We ran DFT-HSE06 on H_{i} diffusion in cubic Y2O3 [Ia-3] (path: the lowest for long-range travel, charge +1) (remark: not checked against measurements) and found that its migration barrier is 0.93 eV, its migration volume (positive if pressure raises the barrier) is 0.6 Å³, its slope of the migration barrier with tensile biaxial strain in the (001) plane (minimum over orientations) is -97 meV/%, its slope of the migration barrier with tensile biaxial strain in the (001) plane (maximum over orientations) is 51 meV/%, its slope of the migration barrier with tensile strain under uniaxial stress along [110] (minimum over orientations) is -81 meV/% and its slope of the migration barrier with tensile strain under uniaxial stress along [110] (maximum over orientations) is 28 meV/%. When interstitial Ni in NiSi [Pnma] is calculated with DFT-PBEsol (remark: the same calculation in r2SCAN missed its lab check on diffusion in compounds), the migration barrier (along a) is 2.05 eV, the activation energy of diffusion, formation plus migration (along a, stoichiometric crystal at 300 °C) is 3.37 eV, the migration barrier (along b) is 1.98 eV, the activation energy of diffusion, formation plus migration (along b, stoichiometric crystal at 300 °C) is 3.29 eV, the migration barrier (along c) is 1.98 eV and the activation energy of diffusion, formation plus migration (along c, stoichiometric crystal at 300 °C) is 3.29 eV. We ran DFT-r2SCAN on Ag_{i} diffusion in AlN (path: the lowest for long-range travel within one plane, charge +1) (remark: not checked against measurements) and found that its migration barrier is 0.97 eV, its migration volume (positive if pressure raises the barrier) is 2.4 Å³, its slope of the migration barrier with tensile biaxial strain in the (001) plane is -66 meV/%, its slope of the migration barrier with tensile strain under uniaxial stress along [100] (minimum over orientations) is -26 meV/% and its slope of the migration barrier with tensile strain under uniaxial stress along [100] (maximum over orientations) is -18 meV/%. When a Hf self-interstitial in HfAl [Cmcm] is calculated with DFT-r2SCAN (remark: this method missed its lab check on diffusion in compounds; its lowest form is Hf on Al's site plus Al interstitial), the migration barrier (along a) is 1.66 eV, the activation energy of diffusion, formation plus migration (along a, stoichiometric crystal at 300 °C) is 5.72 eV, the saddle-point energy relative to the unreconstructed defect (along a) is 1.32 eV, the migration barrier (along c) is 1.38 eV, the activation energy of diffusion, formation plus migration (along c, stoichiometric crystal at 300 °C) is 5.44 eV and the migration barrier counted from the lowest metastable state on its path (along c) is 1.04 eV.